DFT results

Task: estimate the harmonic transition-state theory on optB88-vdW//rev-vdW-DF2 result for *HCOOH → *HCOO + *H on Mo(110) predosed with bromine to 5.3 atoms nm⁻² (supercell area of 1.12 nm²) (remark: the same calculation in rev-vdW-DF2 missed its lab check on clean surfaces' barriers; the layer rearranges into a higher form than its reference, and a lower one may exist; any barrier to entering the layer is left out).
Answer: log10 of the reactive sticking coefficient at 300 °C, neglecting site blocking by the layer 0.0